Task: estimate the optB88-vdW//r2SCAN+rVV10 result for the reaction MoO2Cl2 → MoO2Cl* + Cl* at a full inhibitor layer of acetic acid (bound by AcOH → C2H3O2* + ½ H2; 7.6 per nm²) on Ru (0001), bare (1.57 nm² cell) (remark: not checked against measurements; the inhibitors move aside, over an unknown barrier).
Answer: transition-state level, with the zero of energy at the separated reactants 0.82 eV and adsorbed-product state energy with respect to the isolated reactants 0.19 eV